CdMnSe2 (I41/amd)
functional: r2SCAN+rVV10
remark: doubtful: it includes the strain energy of another functional's geometry
ΔHf: -0.77 eV per atom

indium barium niobium oxide (InBa₂NbO₆) (P4/mmm)
functional: DFT (PBEsol)
ΔHf: -2.69 eV per atom

Li₂BiSbS₄ (Pmma)
functional: DFT (r2SCAN)
ΔHf: -0.76 eV per atom

HfZrN2 (C2/m)
functional: PET-MAD-S 1.6 (machine-learned potential)
ΔHf: -1.95 eV per atom

zirconium titanium silicide (ZrTi₃Si₄) (Pmm2)
functional: RPBE
remark: doubtful: it includes the strain energy of another functional's geometry
ΔHf: -0.47 eV per atom

HfNbN2 (P-6m2)
functional: DFT (PBE)
ΔHf: -1.39 eV per atom

Ag-Pb compound AgPb₂ (P6/mmm)
functional: DFT (PBEsol)
ΔHf: 0.27 eV per atom

beryllium magnesium oxide (Be₃MgO₄) (Amm2)
functional: DFT (PBE)
ΔHf: -2.61 eV per atom